Calculated properties

Compound, Symmetry, System, Theory, Mean density of states in a window of roughly ±0.2 eV centred on E_F [states/eV per atom]
HfTaN2, "I41/amd, no. 141", -, GGA-PBEsol, 0.372
C15 ZrCo2, "Fd-3m, no. 227", +1.6% [001] uniaxial strain, WC, 1.279